amorphous In-Ga-Zn-O (In:Ga:Zn = 1:4:1), O atom (neighbours Ga at 1.87 Å (which has 4 O), Ga at 1.92 Å (4 O), Ga at 1.93 Å (3 O); 2.7 Å from the defect) at an O vacancy holding one H (charge 0; as H on metal; the missing O was bonded to 1 In and 2 Ga; nearest metals Ga at 1.7 Å, In at 2.2 Å, Ga at 2.9 Å, Ga at 3.2 Å and Ga at 3.6 Å)
functional: HSE06 on r2SCAN geometries
remark: a learned potential made the glass; it may ionize in a larger cell; this form is never the stable one in HSE06
s-channel spin population in the atom's projector augmented-wave sphere: 0.017 electrons
atomic p spin population (PAW sphere): 0.067 electrons